Simulation summary

* uncovered (0001) face of cobalt, C atom (bonded to H and 2 O) of intact adsorbed HCOOH, coverage 1.19 per nm²: PBEsol ΔSCF on r2SCAN+rVV10 geometries core-level C 1s binding energy (from the Fermi level, calibrated to one measured line) 287.34 eV
* uncovered (110) face of tungsten, C atom (in C2H6N; bonded to 3 H and N; one of 2 alike) of the adsorbed product of the step Hf(NMe2)4 → Hf(NMe2)3* + NMe2*, coverage 0.88 per nm²: RPBE ΔSCF on r2SCAN+rVV10 geometries (remark: its lab check passed, but had no case like this; the product may have lower forms) core-level C 1s binding energy (from the Fermi level, calibrated to one measured line) 285.31 eV
* (0001) face of ruthenium with 25% of its hcp hollows filled by oxygen in a 2×2 superstructure, C atom (bonded to 3 H and Si; C-Si 1.86 Å; one of 4 alike) of intact adsorbed SiMe3(NHSiMe3), coverage 0.99 per nm²: PBEsol ΔSCF on r2SCAN+rVV10 geometries (remark: its lab check passed, but had no case like this; the hole is probably overscreened in this small cell) core-level C 1s binding energy (from the Fermi level, calibrated to one measured line) 284.09 eV
* O-terminated TiN(111) (1 ML of O on the sites of the next N layer, with H on one third of the O atoms), C atom (in C5H9N2, which has no bond to the surface; bonded to H and 2 N) of reacted 1,3-dimethylimidazol-2-ylidene (turned into C5H9N2 (with H from the slab, with no bond to the surface)), coverage 1.08 per nm²: RPBE ΔSCF on r2SCAN+rVV10 geometries (remark: its lab check passed, but had no case like this; an idealized termination; other products may be lower; a charge-transfer final state, so the main line may lie higher) core-level C 1s binding energy (from the Fermi level, calibrated to one measured line) 286.79 eV
* bare monoclinic HfO2(-111), C atom (bonded to 2 H, C and Al, and to Hf of the surface) of intact adsorbed AlEt3, coverage 0.76 per nm²: HSE06 ΔSCF on r2SCAN+rVV10 geometries (remark: its lab check passed, but had no case like this) core-level C 1s binding energy (from the vacuum level of the adsorbate-free surface, calibrated to one measured line) 288.79 eV
* α-cristobalite SiO$_2$ (101) with silanol number α$_{OH}$ = 4.9 nm⁻² (single silanols), C atom (in C12H15HfO; bonded to 3 H and C; one of 2 alike) of the adsorbed product of the step O-Hf(MeCp)2(OMe)* + H2O + H2O → O-Hf(MeCp)2(OH)* + MeOH + H2O (earlier: Hf(MeCp)2Me(OMe) binds at O-H and loses Me as CH4), coverage 0.61 per nm²: HSE06 ΔSCF on r2SCAN+rVV10 geometries (remark: its lab check passed, but had no case like this; the product may have lower forms) core-level C 1s binding energy (from the vacuum level of the adsorbate-free surface, calibrated to one measured line) 290.73 eV
* gaseous tris(dimethylamido)aluminium (Al(NMe2)3), C atom (bonded to 3 H and N; one of 6 alike), isolated molecule: HSE06 ΔSCF on r2SCAN+rVV10 geometries (remark: its lab check passed, but lacked some of these elements) core-level C 1s binding energy (from the vacuum level, calibrated to one measured line) 291.06 eV, core-level C 1s binding-energy shift (relative to C bonded to 4 H in gaseous CH4) 0.22 eV
* F/a-Al$_2$O$_3$ at 7.2 F atoms nm⁻², C atom (bonded to 3 H and Si; one of 3 alike) of intact adsorbed SiMe3Cl, coverage 0.90 per nm²: PBEsol ΔSCF on r2SCAN+rVV10 geometries (remark: its lab check passed, but had no case like this; one small patch, and a learned potential made the glass; the surface is metastable, as it has a lower form) core-level C 1s binding energy (from the vacuum level of the adsorbate-free surface, calibrated to one measured line) 290.31 eV
* bare NiAl(110), C atom (in CH3; bonded to 3 H, and to Al and 2 Ni of the surface) of reacted InMe3 (split into C2H6In (on Al and Ni) and CH3 (on Al and Ni)), coverage 1.08 per nm²: RPBE ΔSCF on r2SCAN+rVV10 geometries (remark: its lab check passed, but had no case like this; other products may be lower) core-level C 1s binding energy (from the Fermi level, calibrated to one measured line) 284.09 eV
* (2×1)-reconstructed Si(100) surface with each dimer atom capped by one H, C atom (in C4H12NSi; bonded to 3 H and C; one of 2 alike) of the adsorbed product of the step Si-H* + SiH2(NEt2)2 → Si-SiH2(NEt2)* + HNEt2, coverage 0.85 per nm²: PBEsol ΔSCF on r2SCAN+rVV10 geometries (remark: its lab check passed, but had no case like this; the product may have lower forms) core-level C 1s binding energy (from the vacuum level of the adsorbate-free surface, calibrated to one measured line) 289.44 eV
* bare rutile TiO2(110), C atom (in C2H6N; bonded to 3 H and N; one of 2 alike) of the adsorbed product of the step SiMe3(NMe2) → SiMe3* + NMe2*, coverage 0.87 per nm²: PBEsol ΔSCF on r2SCAN+rVV10 geometries (remark: its lab check passed, but had no case like this; the product may have lower forms) core-level C 1s binding energy (from the vacuum level of the adsorbate-free surface, calibrated to one measured line) 291.01 eV
* bare C54-TiSi2(001), C atom (bonded to 3 H and N; one of 4 alike) of intact adsorbed SiMe2(NMe2)2, coverage 0.64 per nm²: r2SCAN ΔSCF on r2SCAN+rVV10 geometries (remark: its lab check passed, but had no case like this; the thin slab distorts; the surface is metastable, as it has a lower form) core-level C 1s binding energy (from the Fermi level, calibrated to one measured line) 286.31 eV
* amorphous Si$_3$N$_4$ (NH$_2$: 4.3 nm⁻², NH: 4.3 nm⁻²), C atom (bonded to 3 H and N; one of 8 alike) of intact adsorbed Sn(NMe2)4, coverage 0.86 per nm²: PBEsol ΔSCF on r2SCAN+rVV10 geometries (remark: its lab check passed, but had no case like this; one small patch, and a learned potential made the glass; the surface is metastable, as it has a lower form; partly dissociated, with a bond stretched by over 18%; a bond of the surface opens) core-level C 1s binding energy (from the vacuum level of the adsorbate-free surface, calibrated to one measured line) 290.02 eV
* Mo(110)-(2×1) with 0.5 ML of O in threefold hollow sites, C atom (in C8H8O2Ru; bonded to H, 2 C and Ru; one of 2 alike) of reacted tricarbonyl(1,3-cyclohexadiene)ruthenium (split into C8H8O2Ru (on Mo and O) and CO (on Mo)), coverage 0.89 per nm²: r2SCAN ΔSCF on r2SCAN+rVV10 geometries (remark: its lab check passed, but had no case like this; other products may be lower) core-level C 1s binding energy (from the Fermi level, calibrated to one measured line) 283.69 eV
* gaseous 1-methylcyclopentadiene (MeCpH), C atom (bonded to 3 H and C), isolated molecule: PBEsol ΔSCF on r2SCAN+rVV10 geometries core-level C 1s binding energy (from the vacuum level, calibrated to one measured line) 290.73 eV, core-level C 1s binding-energy shift (relative to C bonded to 4 H in gaseous CH4) -0.11 eV
* AlN(10-10), with one OH on each top Al and one H on each top N, C atom (in C3H9Si; bonded to 3 H and Si; one of 3 alike) of the adsorbed product of the step O-H* + SiMe3(NMe2) → O-SiMe3* + HNMe2, coverage 1.08 per nm²: PBEsol ΔSCF on r2SCAN+rVV10 geometries (remark: its lab check passed, but had no case like this; the surface is metastable, as it has a lower form; the product may have lower forms) core-level C 1s binding energy (from the vacuum level of the adsorbate-free surface, calibrated to one measured line) 288.77 eV
* bare Cu(111), C atom (in C2H6ClSi; bonded to 3 H and Si; one of 2 alike) of reacted SiMe2Cl2 (split into C2H6ClSi (on Cu) and Cl (on Cu)), coverage 1.14 per nm²: r2SCAN ΔSCF on r2SCAN+rVV10 geometries (remark: its lab check passed, but had no case like this; other products may be lower) core-level C 1s binding energy (from the Fermi level, calibrated to one measured line) 283.68 eV
* hydroxylated m-ZrO$_2$(-111) at a bridging OH coverage of 4.5 nm⁻², C atom (in C9H17N2O3Zr; bonded to H, 2 C and Zr; C-C 1.41 to 1.52 Å, C-Zr 2.50 Å; one of 2 alike) of the adsorbed product of the step O-Zr(C5H5)(NMe2)2* + O3 → O-Zr(NMe2)2(C5H5O3)* (earlier: ZrCp(NMe2)3 binds at O-H and loses NMe2 as HNMe2), coverage 0.75 per nm²: PBEsol ΔSCF on r2SCAN+rVV10 geometries (remark: its lab check passed, but had no case like this; the product may have lower forms) core-level C 1s binding energy (from the vacuum level of the adsorbate-free surface, calibrated to one measured line) 288.58 eV
* uncovered (111) face of iridium, C atom (in C10H8Ru; bonded to H, 2 C and Ru; C-C 1.42 to 1.45 Å, C-Ru 2.21 Å; one of 4 alike) of reacted RuCp2 (split into C10H8Ru (on Ir) and 2 × H (on Ir)), coverage 0.98 per nm²: r2SCAN ΔSCF on r2SCAN+rVV10 geometries (remark: its lab check passed, but had no case like this; other products may be lower) core-level C 1s binding energy (from the Fermi level, calibrated to one measured line) 284.36 eV
* gaseous bis(tert-butylimido)bis(dimethylamido)tungsten (W(NtBu)2(NMe2)2), C atom (bonded to 3 H and N; one of 4 alike), isolated molecule: PBEsol ΔSCF on r2SCAN+rVV10 geometries (remark: its lab check passed, but lacked some of these elements) core-level C 1s binding energy (from the vacuum level, calibrated to one measured line) 290.83 eV, core-level C 1s binding-energy shift (relative to C bonded to 4 H in gaseous CH4) -0.01 eV
* bare GaN(10-10) surface, C atom (in C2H6ClSi; bonded to 3 H and Si; one of 2 alike) of reacted SiMe3Cl (split into C2H6ClSi (on Ga and N) and CH3 (on Ga)), coverage 1.01 per nm²: HSE06 ΔSCF on r2SCAN+rVV10 geometries (remark: its lab check passed, but had no case like this; other products may be lower) core-level C 1s binding energy (from the vacuum level of the adsorbate-free surface, calibrated to one measured line) 289.36 eV
* gaseous pyrrolidine, C atom (bonded to 2 H, N and C; one of 2 alike), isolated molecule: r2SCAN ΔSCF on r2SCAN+rVV10 geometries core-level C 1s binding energy (from the vacuum level, calibrated to one measured line) 291.16 eV, core-level C 1s binding-energy shift (relative to C bonded to 4 H in gaseous CH4) 0.32 eV, initial-state part of the C 1s shift (relative to C bonded to 4 H in gaseous CH4) 1.03 eV, final-state (screening) part of the C 1s shift (relative to C bonded to 4 H in gaseous CH4) -0.71 eV
* gaseous tetrakis(ethylmethylamido)zirconium (Zr(NEtMe)4), C atom (bonded to 3 H and N; one of 4 alike), isolated molecule: RPBE ΔSCF on r2SCAN+rVV10 geometries (remark: its lab check passed, but lacked some of these elements) core-level C 1s binding energy (from the vacuum level, calibrated to one measured line) 290.63 eV, core-level C 1s binding-energy shift (relative to C bonded to 4 H in gaseous CH4) -0.21 eV
* bare RuAl(110) surface, C atom (in C8H12Pt; bonded to H and 2 C, and to Ru of the surface; C-C 1.46 to 1.47 Å, C-surface Ru 2.33 Å) of reacted Pt(MeCp)Me3 (split into C8H12Pt (on Al and Ru), CH3 (on Al and Ru) and H (on Ru)), coverage 1.00 per nm²: RPBE ΔSCF on r2SCAN+rVV10 geometries (remark: its lab check passed, but had no case like this; other products may be lower) core-level C 1s binding energy (from the Fermi level, calibrated to one measured line) 283.72 eV